Formula, System, Functional, Remark, Result
Ir at the Σ19 (116)[1-10] STGB in bcc Mo, one solute atom per 0.61 nm², r2SCAN, not checked against measurements, free-surface segregation energy from a substitutional site in bulk Mo (negative if bound) (solute at its most stable site on either fracture surface) -1.30 eV
interfacial Ta at coincident Mo(110)/Ti(0001), "one solute atom per 1.05 nm², matched at 15:14 surface cells, rotated by 0.4°, Ti strained by 1.4% and -0.6%", r2SCAN, "not checked against measurements; an idealized interface, with no sites tried inside the Ti; the partner has distorted; the host has moments that may be an artifact", free-surface segregation energy from a substitutional site in bulk Mo (negative if bound) (solute on the Mo fracture surface) 0.01 eV
Sb at the Mo(001)/TiN(001) coincidence interface, "one solute atom per 0.79 nm², matched at 8:9 surface cells, rotated by 45°, TiN strained by -0.7% and -0.7%", r2SCAN, "not checked against measurements; an idealized interface, with no sites tried inside the TiN", free-surface segregation energy from a substitutional site in bulk Mo (negative if bound) (solute on the Mo fracture surface) -3.72 eV
Si at the coincidence interface between Mo(110) and bilayer graphene, "one solute atom per 1.12 nm², matched at 16:22 surface cells, rotated by 6.2°, graphene strained by -0.1% and -2.6%", r²SCAN+rVV10, "not checked against measurements; an idealized interface, with no sites tried inside the graphene", free-surface segregation energy from a substitutional site in bulk Mo (negative if bound) (solute on the graphene fracture surface) 4.63 eV
phosphorus at the coincidence-lattice interface of molybdenum (110) with the nitrogen-terminated (0001) face of WC-type TaN, "one solute atom per 1.05 nm², matched at 15:14 surface cells, rotated by 0.4°, TaN strained by 1.4% and -0.7%", r2SCAN, "not checked against measurements; an idealized interface, with no sites tried inside the TaN; the fracture surfaces are metastable", free-surface segregation energy from a substitutional site in bulk Mo (negative if bound) (solute on the Mo fracture surface) -2.50 eV